First-principles data

With r2SCAN+rVV10, we obtain for N in an interstitial position (N(i)) in tetragonal ordered Ga0.5Al0.5Sb (P-4m2, no. 115) (chemically ordered alloy) a Bader charge of the N atom in charge state +1 of -2.07 e, a Bader charge of the N atom in charge state 0 of -2.07 e and a Bader charge of the N atom in charge state -1 of -2.07 e.
Calculations on N on As's site in InAl3As4 (P-43m) (an ordered alloy) with r2SCAN yield a Bader charge of the N atom in charge state 0 of -2.26 e and a Bader charge of the N atom in charge state -2 of -2.37 e.